Computed values

GGA-PBEsol predicts that Cs4Cu3NiAs4 (space group P1) has a volume of 29.7 Å³/atom.